DFT results

* Ge1 Hf2 (I4/mcm, tetragonal): RPBE N(E) within ~0.2 eV of E_F 0.383 states/eV per atom
* PbSi5C3Ge3 (P3m1): rev-vdW-DF2 lattice parameter along the a axis 3.165 Å, unit cell dimension c 22.10 Å, ρ 5.211 g cm⁻³, mean NN distance 2.210 Å, shortest bond length from Ge to its first coordination sphere 2.434 Å, maximum distance from Ge to its first-shell neighbors 2.607 Å
* Mo2 S8 Sn1 Ti1 (C2/m, monoclinic): GGA-PBE ΔH_f -0.7 eV atom⁻¹
* As1 Mg1 O6 V1 (Cm, monoclinic): revTPSS (remark: doubtful: it includes the strain energy of another functional's geometry) ΔH_f -1.9 eV atom⁻¹
* Ga1 Li1 Pd2 (Fm-3m, cubic), on the lattice of LiPd2Sn: PET-MAD-S 1.6 (machine-learned potential) lowest optical phonon frequency at Γ (imaginary shown as negative) 88.50 cm^-1
* O8 Ta1 Ti3 (Immm, orthorhombic): r²SCAN (remark: doubtful) N(E) within ~0.4 eV of E_F 0.327 states/eV per atom, spin polarization near E_F 64.61 %
* cesium lead chloride (CsPbCl3) (R3m, rhombohedral): r²SCAN calculated energy gap 2.3 eV
* α-manganese telluride: revTPSS (remark: not the ground state) N(E) within ~0.2 eV of E_F 0.556 states/eV per atom, average band velocity magnitude at E_F 4.525 10⁵ m/s, spin polarization near E_F 12.82 %, maximum site-projected spin moment 3.885 μ_B; vs lab value: ordered moment 5 μB (NiAs type, for Mn)